an independent-particle absorption spectrum (r2SCAN+U+rVV10) gives YCuO3 (Pnma) a photovoltaic efficiency limit for an absorber thickness of 30 nm of 8.8 %.